First-principles data

1. BaHgSbH (P4/nmm): r²SCAN+rVV10 formation enthalpy -0.62 eV per atom
2. trigonal KAu3S2 (P-3m1): r²SCAN+rVV10 calculated band gap Eg 1.59 eV
3. triclinic Bi2TaSbO8 (P-1): HSE06 formation enthalpy -1.80 eV per atom
4. hexagonal LiReN2 (P6_3/mmc), temperature: 300: r²SCAN r2SCAN-BTE phonon thermal conductivity at room temperature, maximised over all directions 73.45 W/m·K, r2SCAN phonon thermal conductivity κph in the direction of poorest heat conduction at room temperature 9.31 W/m·K, r2SCAN anisotropy ratio (max/min) of the lattice thermal conductivity κL at room temperature 7.9, isotropic average of the lattice thermal conductivity tensor at room temperature without isotopic disorder (phonon Boltzmann equation, r2SCAN meta-GGA) 54.20 W/m·K, mean fractional phonon linewidth ⟨Γ/ω⟩ at room temperature from r²SCAN 1.3 %, Wigner coherence term as a fraction of the total lattice thermal conductivity at room temperature (r2SCAN, Boltzmann transport) 0.0 %
5. tetragonal KRh2P2 (I4/mmm): r²SCAN+rVV10 net magnetization 0.00 Bohr magnetons per atom
6. orthorhombic Ge2ON2 (Cmc2_1): HSE06 calculated Eg^dir 4.65 eV
7. hexagonal CaAl2P2 (P6_3/mmc): r²SCAN+rVV10 electron effective mass 0.37 m_0
8. rhombohedral KMgRhF6 (R3), without spin polarization: rev-vdW-DF2 formation enthalpy -2.58 eV per atom
9. hexagonal NaCaSb (P-62m): G₀W₀@r²SCAN minimum direct gap from r²SCAN-based G₀W₀ 1.99 eV, G₀W₀/r²SCAN gap difference Eg(direct) − Eg(fundamental) 0.01 eV
10. hexagonal CsAu3 (P6_3/mmc): PBEsol density 10.25 g/cc, electronic DOS g(EF) 0.34 per eV per atom
11. monoclinic Na2MgSiS4 (Pc): r²SCAN high-frequency dielectric constant ε∞ (r2SCAN) 3.54
12. monoclinic sodium trifluoroberyllate (Cc): r²SCAN+rVV10 (remark: without LO-TO splitting) ω_max(Γ) 985 cm-1
13. SrCaInN (Cmcm), wavelength: 1064, thickness: 10: PBEsol, from the optical spectrum free-carrier plasma energy 2.60 eV
14. tetragonal LaLu5Ru2Rh2 (P4mm): r²SCAN cell volume per atom 21.9 Å3/atom
15. cubic perovskite CsCdBr3 (Pm-3m): r²SCAN net magnetization 0.00 Bohr magnetons per atom
16. monoclinic AuSnP (Cc): optB86b-vdW density 8.33 g/cc